DFT-PBEsol run on ScInS2, (11-20)-oriented film, about 7 Å thick (on the ordered crystal's own axes) finished: CBM depth below vacuum = 4.00 eV
SOGGA run on Pt5In (space group C2/m), V_{Pt} (q = 0) defect (site 3 of 3), 36-atom cell, In-rich (remark: doubtful: it includes the strain energy of another functional's geometry) finished: defect formation energy = 0.67 eV
DFT-r2SCAN run on ordered PbS0.4Se0.6 (space group C2/m), Cu_{i} (q = 0) defect, 30-atom cell, from the pure elements finished: defect formation energy = 1.59 eV
DFT-r2SCAN run on (110) CaRhN surface (space group P4/mmm), 5.0 Å film finished: mean nearest-neighbor separation = 2.079 angstrom, geometric slab thickness excluding atomic radii = 2.530 angstrom, separation of the closest pair of atoms = 1.874 angstrom
DFT (LDA) run on (110) BeTlCl3 surface (space group C2/m), 13.5 Å film finished: ionization potential = 6.85 eV
rVV10 run on UAsS (space group I4/mmm), V_{S} (q = 0) defect, 30-atom cell, from the pure elements (remark: doubtful: it includes the strain energy of another functional's geometry) finished: defect formation energy = 4.42 eV
r²SCAN+rVV10 run on MgMn2Cl6 (space group C2/m), neutral Cl vacancy (next to 1 Mg and 2 Mn), 36-atom cell, from the pure elements (remark: not the ground state) finished: defect formation energy = 4.80 eV
DFT (LDA) run on InGaP2 (space group Cm), neutral Ga vacancy (site 2 of 2), 32-atom cell, from the pure elements (remark: doubtful: it includes the strain energy of another functional's geometry) finished: defect formation energy = 4.49 eV